the reaction Rh(EtCp)(CO)2* + H* → Rh(CO)2* + EtCpH* on Rh(111), EtCpH: 1-ethylcyclopentadiene | RPBE//rev-vdW-DF2 (remark: this method puts whole depositions too far uphill) | reaction energy (each species adsorbed separately): 0.48 eV
C–H bond cleavage in adsorbed cyclopentadiene to give adsorbed Cp and H on N/Ti-terminated TiN(100) | RPBE//rev-vdW-DF2 (remark: not checked against measurements) | reaction energy (each species adsorbed separately): -0.14 eV
a-SiO$_{2}$ with a surface OH coverage of 4.1 per nm², reaction O-[C5H13O2Si]* + MoCl5 → O-MoCl4* + [C5H13O2Si]Cl at a full inhibitor layer of trimethoxy(propyl)silane (bound by Si(nPr)(OMe)3 + H* → SiC5H13O2* + CH4O; 2.8 per nm²), 1.45 nm² cell | optB88-vdW//r2SCAN+rVV10 (remark: not checked against measurements; one patch of a glass that a learned potential made; the separated products may be too high; the slab has a lower form) | reaction energy (from the separated reactants to the separated products): 0.00 eV
bare Cu(111) surface, reaction SiH(NMe2)3 → SiH(NMe2)2* + NMe2* (SiH(NMe2)3 = tris(dimethylamino)silane), 0.88 nm² cell | RPBE//r2SCAN+rVV10 (remark: not checked against measurements) | reaction energy (from the separated reactants to the adsorbed products): 1.88 eV